compound; case; method; remark; result
bare Cu(111); "(1-ethyl-1,4-cyclohexadiene)(ethylbenzene)ruthenium adsorbed on a full inhibitor layer of aniline (bound by aniline → C6H6N* + ½ H2; 5.4 per nm²), 1.48 nm² cell"; transition-state theory on r²SCAN+rVV10; "not checked against measurements; with estimated vibrations"; log10 of the molecular desorption rate constant in s⁻¹ at 150 °C 12.3
a-SiO2 with a surface OH coverage of 4.1 per nm²; "Si(NCO)4 adsorbed on a full inhibitor layer of (dimethylamino)trimethylsilane (bound by SiMe3(NMe2) + H* → SiC3H9* + C2H7N; 2.8 per nm²), in-plane cell area 1.45 nm²"; transition-state theory on rev-vdW-DF2//r²SCAN+rVV10; "not checked against measurements; one patch of a glass that a learned potential made; the slab has a lower form; with estimated vibrations"; log10 of the molecular desorption rate constant in s⁻¹ at 150 °C 12.0
clean (100) surface of TiN; "dicarbonyl(methylcyclopentadienyl)(nitrosyl)molybdenum adsorbed on a full inhibitor layer of aniline (bound by aniline → C6H6N* + ½ H2; 4.5 per nm²), in-plane cell area 1.78 nm²"; transition-state theory on optB88-vdW//r²SCAN+rVV10; "not checked against measurements; its electronic state is in doubt; with estimated vibrations"; "log10 of the molecular desorption rate constant in s⁻¹ at 150 °C 11.8; log10 of the molecular desorption rate constant in s⁻¹ at 250 °C 13.0"
bare tungsten(110); "isopropoxodimethylaluminium adsorbed on a full inhibitor layer of butanethiol (bound by BuSH → C4H9S* + ½ H2; 6.1 per nm²), less one molecule per cell,, in-plane cell area 1.48 nm²"; transition-state theory on rev-vdW-DF2//r²SCAN+rVV10; "not checked against measurements; the reference layer relaxed to a lower form; with estimated vibrations"; log10 of the molecular desorption rate constant in s⁻¹ at 150 °C 12.9